DFT results

[LDA] PdBeSi [P4/nmm]: mass per unit volume = 6.48 g/cm3, E_hull (compound itself excluded from the hull) = 192 meV per atom, N(E_F) = 0.31 per eV per atom